DFT results

compound, case, theory, remark, "log10(net TOF / s⁻¹) at 150 °C, without competing reactions", "log10(net TOF / s⁻¹) at 250 °C, without competing reactions", "log10(net TOF / s⁻¹) at 350 °C, without competing reactions", "log10(net TOF / s⁻¹) at 450 °C, without competing reactions"
dried amorphous SiO2 surface exposing strained Si sites (free OH density 1.4 nm⁻²), "reaction Ge2H6 → Ge2H5* + H* (with the H going to the surface's O, opening one of the surface's Si-O bonds), lateral cell area 1.45 nm², under 10 Pa of gas", transition-state theory on ωB97M-V//r²SCAN+rVV10, r2SCAN+rVV10 missed its lab check on sticking probabilities; one patch of a glass that a learned potential made; the slab has a lower form, -11.9, -9.5, -7.8, -6.5